Calculated properties

Formula	Space group	System	Theory	Remark	Result
AgCu3In (001)	P-1	12.1 Å thick	N12	-	calculated band gap 0.00 eV
rutile MgF2 (110)	P42/mnm	13.1 Å thick	AM05	-	ionization potential 8.57 eV
MoNiB2	P21/m	(010) surface, 7.6 Å film	LDA	-	work function 5.07 eV
PtCu2 (10-10)	P-3m1	9.2 Å thick	TM	doubtful: it includes the strain energy of another functional's geometry	surface energy 2.25 J/m²
Ba2SrCaTe4	P2/m	-	HSEsol	-	calculated widest gap near the Fermi level 2.195 eV; calculated gap between filled and empty levels 2.195 eV
Cd4Zn3S7	Imm2	-	GGA-PBEsol	doubtful	mean electronic relative permittivity 6.310; long-wavelength refractive index (mean over directions) 2.512
Al5N4As	Cm	Sn dopant on an Al site (next to 4 N), on 1 of 15 sublattice sites	r2SCAN+SOC	-	density of states within about 0.4 eV of the Fermi level 0.074 states/eV per atom
Nb3Te	Pm-3n	Al dopant on a Nb site, on 1 of 24 sublattice sites	HSE	-	density of states within about 0.4 eV of the Fermi level 0.414 states/eV per atom